- GeSi3 (space group P3m1), at 1 GPa: GFN1-xTB (tight binding) lowest zone-center optical phonon frequency (negative if imaginary) 74.35 cm^-1
- In2PAs (space group P3m1), under uniaxial strain of -1% in the [0001] direction: DFT (LDA) lowest zone-center optical phonon frequency (negative if imaginary) 42.50 cm^-1
- NbH (space group I4/mmm), +1.5% biaxial strain in the (001) plane: DFT (r2SCAN) lowest zone-center optical phonon frequency (negative if imaginary) -482.9 cm^-1
- zincblende SiGe, (001) biaxial strain, ε = +0.5%: Tersoff (force field) lowest zone-center optical phonon frequency (negative if imaginary) 441.7 cm^-1